Task: estimate the PBEsol result for the (010) face of Ca<sub>2</sub>CuGe<sub>2</sub> (C2/m) (8.6 Å film).
Answer: surface energy 1.14 J/m2

Task: estimate the r2SCAN result for the (010) surface of Ba5ZnIn2 (Pbam) (21.2 Å film).
Answer: surface energy 0.32 J/m2